At the DFT-r2SCAN level, TaTiC [Cm] shows an intrinsic resistivity at 300 K of 126.2 μΩ cm.